Computed values

We ran DFT-r2SCAN on monoclinic MgSc2Hf3N6 [C2/m] and found that its volume-normalized absorption cross section of a small nanosphere in water (400–700 nm) is 21 μm²/μm³ and its volume-normalized absorption cross section of a small nanosphere in water (700–1350 nm) is 21 μm²/μm³.
We ran DFT-r2SCAN on monoclinic Ca2UPuN4 [P2/m] and found that its volume is 15 Å3/atom.
When trigonal FeCo2 [P-3m1] is calculated with DFT-r2SCAN, the logarithmic derivative of the magnetic moment with respect to volume is 0.39 and the K is 202 GPa.
We ran DFT-r2SCAN on Ca7Pt2Ag2 [Imm2] and found that its volume is 28 Å3/atom.